Calculated properties

compound; system; functional; remark; result
α-cristobalite SiO2(101) terminated by 4.9 non-geminal single silanol groups per nm²; "reaction La-O-H* + HfCl4 → La-O-HfCl3* + HCl (next cycle's ligand exchange; following O-H* + LaCp3 → O-La(C5H5)2* + CpH and then O-La(C5H5)2* + H2O → O-La(C5H5)(OH)* + CpH and then O-La(C5H5)(OH)* + H2O → O-La(OH)2* + CpH; the grafted La is bonded to two O and two OH of the surface), 1.63 nm² slab cell"; r2SCAN+rVV10; "other bonds change too; the reference surface relaxed to a lower form"; "Bader charge of the reacting O atom at the transition state -1.23 e; Bader charge of the reacting H atom at the transition state 0.41 e; Bader charge of the reacting Hf atom at the transition state 2.44 e; Bader charge of the reacting Cl atom at the transition state -0.41 e"
amorphous Al2O3 with 7.2 OH per nm²; "reaction O-H* + MoCl5 → O-MoCl4* + HCl at a full inhibitor layer of trichloro(propyl)silane (bound by Si(nPr)Cl3 + H* → SiC3H7Cl2* + HCl; 2.7 per nm²), 1.11 nm² cell"; r2SCAN+rVV10; "one patch of a glass that a learned potential made; the slab has a lower form"; "Bader charge of the reacting O atom at the transition state -1.09 e; Bader charge of the reacting H atom at the transition state 0.49 e; Bader charge of the reacting Mo atom at the transition state 2.21 e; Bader charge of the reacting Cl atom at the transition state -0.48 e"
amorphous HfO2 with 6.7 OH per 100 Å² of surface; "reaction O-[C6H11]* + Ru(EtCp)2 → O-Ru(EtCp)* + [C6H11]EtCp (Ru(EtCp)2 = bis(ethylcyclopentadienyl)ruthenium) at a full inhibitor layer of 3-hexyne (bound by hexyne + H* → C6H11*; 2.5 per nm²), less one molecule per cell,, lateral cell area: 1.19 nm²"; r2SCAN+rVV10; one patch of a glass that a learned potential made; "Bader charge of the reacting O atom at the transition state -1.21 e; Bader charge of the reacting Ru atom at the transition state 0.78 e"